Computed values

hcp-Ru STGB (10-12)[1-210] with Si solute, replacing ruthenium 3.4 Å from the grain-boundary plane, one solute atom for every 0.69 nm²
functional: r²SCAN
remark: this method missed its lab check
dopant or impurity segregation energy, bulk Ru substitutional site as zero (negative if trapped): -0.06 eV